Formula; Case; Theory; Remark; Result
amorphous In-Ga-Zn oxide (In:Ga:Zn = 1:4:1); "Ga atom (neighbours O at 1.80, 1.83 and 1.93 Å; H at 1.62 Å; nearest metal Ga at 3.08 Å; 1.62 Å from the defect) at an O vacancy holding one H (charge +1; as H on metal; the missing O was bonded to 1 In, 2 Ga and 1 Zn; nearest metals Ga at 1.8 Å, Zn at 2.1 Å, Ga at 2.3 Å, In at 2.4 Å and Ga at 3.5 Å)"; r²SCAN ΔSCF; "not checked against measurements; a learned potential made the glass; without the cell's charged background, about 0.2 eV higher per unit of positive charge"; Ga 2p core-level shift (CLS) from the mean Ga binding energy in the pristine film 0.23 eV
a-In–Ga–Zn–O with cation ratio In:Ga:Zn = 3:2:1; "Ga atom (with a share of the trapped electrons; neighbours O at 1.87, 1.93, 1.98 and 2.24 Å; nearest metal In at 2.58 Å; 1.64 Å from the defect) at an O vacancy (charge 0; the missing O was bonded to 1 In, 2 Ga and 1 Zn; nearest metals In at 1.6 Å, Ga at 1.6 Å, Ga at 2.7 Å, Zn at 3.1 Å and Ga at 3.2 Å)"; r²SCAN ΔSCF; "not checked against measurements; a learned potential made the glass; the structure isn't a minimum in HSE06"; Ga 2p core-level shift (CLS) from the mean Ga binding energy in the pristine film -0.66 eV
amorphous In-Ga oxide (In:Ga = 1:2); "Ga atom (with a share of the trapped electrons; neighbours O at 1.87, 1.99 and 2.07 Å; nearest metal In at 2.62 Å; 1.78 Å from the defect) at an O vacancy holding one H (charge -1; as H on metal; the missing O was bonded to 2 In and 1 Ga; nearest metals In at 1.6 Å, Ga at 1.8 Å, In at 2.5 Å, Ga at 3.1 Å and Ga at 3.3 Å)"; HSE06 ΔSCF on r²SCAN geometries; "not checked against measurements; a learned potential made the glass; metals trap two of the electrons, and in HSE06 such forms are almost never as stable as charge +1; without the cell's charged background, about 0.2 eV higher per unit of positive charge"; Ga 2p core-level shift (CLS) from the mean Ga binding energy in the pristine film -0.34 eV
amorphous Ga-Zn oxide (Ga:Zn = 1:1); "Ga atom (with a share of the trapped electrons; neighbours O at 1.87, 1.90 and 1.99 Å; nearest metal Ga at 2.46 Å; 4.18 Å from the defect) at interstitial H (charge -1; as a hydroxyl; nearest metals Zn at 2.4 Å, Zn at 2.5 Å, Ga at 2.6 Å, Ga at 2.8 Å and Zn at 3.0 Å)"; r²SCAN ΔSCF; "not checked against measurements; a learned potential made the glass; metals trap two of the electrons; includes a lasting rearrangement of the glass; without the cell's charged background, about 0.2 eV higher per unit of positive charge"; Ga 2p core-level shift (CLS) from the mean Ga binding energy in the pristine film -0.58 eV
pseudomorphic Al0.25Ga0.75N on GaN(0001); "Ga atom (bonded to 3 N at 1.93 to 1.94 Å; 2.0 Å from the defect's centre; 4.2 Å into the GaN from the interface at the N face (000-1) of GaN) at an N vacancy (charge +1; 3.6 Å into the GaN from the interface at the N face (000-1) of GaN) in a stack"; PBEsol ΔSCF on HSE06 geometries; "atoms' shifts narrowly missed their lab check; one small model of the interface; the alloy is an ordered stand-in"; "ΔEB(Ga 2p) relative to the same atom in the defect-free system 0.51 eV; initial-state part of the defect-induced Ga 2p BE shift (same atom, with vs. without the defect) 0.91 eV; core-hole screening contribution to the Ga 2p shift with respect to the same atom in the absence of the defect -0.40 eV"
amorphous In-Ga oxide (In:Ga = 1:1); "Ga atom (with a share of the trapped electrons; neighbours O at 1.87, 1.95 and 1.96 Å; nearest metal In at 3.06 Å; 1.57 Å from the defect) at an O vacancy (charge 0; the missing O was bonded to 3 In and 1 Ga; nearest metals Ga at 1.6 Å, In at 2.1 Å, In at 2.3 Å, In at 2.6 Å and In at 3.2 Å)"; r²SCAN ΔSCF; "not checked against measurements; a learned potential made the glass"; Ga 2p core-level shift (CLS) from the mean Ga binding energy in the pristine film -0.80 eV
amorphous gallium zinc oxide with an atomic Ga:Zn ratio of 5:1; metal atom (of those within 4 Å) whose 1s level changes most at an O vacancy (charge +2); LAK ΔSCF on r²SCAN geometries; "not checked against measurements; a learned potential made the glass; without the cell's charged background, about 0.2 eV higher per unit of positive charge; some sites include a lasting rearrangement of the glass"; "mean Ga 2p core-level binding-energy shift over 28 Ga sites (relative to the Ga mean in the defect-free film) 0.48 eV; lowest Ga 2p binding energy shift among 28 Ga sites with respect to the Ga average in the defect-free film -0.21 eV; highest Ga 2p core-level shift among 28 Ga sites, relative to the mean Ga 2p binding energy of the defect-free film 1.16 eV; avg. ΔBE(Ga 2p) (22 sites bonded to 4 O, vs. mean Ga BE of the defect-free film) 0.55 eV; avg. ΔBE(Ga 2p) (5 sites bonded to 5 O, vs. mean Ga BE of the defect-free film) 0.08 eV"
amorphous gallium zinc oxide with an atomic Ga:Zn ratio of 2:1; "Ga atom (with a share of the trapped electrons; neighbours O at 1.87, 1.90 and 1.93 Å; nearest metal Ga at 2.46 Å; 3.48 Å from the defect) at an O vacancy holding one H (charge -1; as H on metal; the missing O was bonded to 2 Ga and 1 Zn; nearest metals Ga at 1.6 Å, Zn at 1.8 Å, Ga at 3.1 Å, Zn at 3.4 Å and Ga at 3.5 Å)"; LAK ΔSCF on r²SCAN geometries; "not checked against measurements; a learned potential made the glass; metals trap two of the electrons; without the cell's charged background, about 0.2 eV higher per unit of positive charge"; Ga 2p core-level shift (CLS) from the mean Ga binding energy in the pristine film -0.71 eV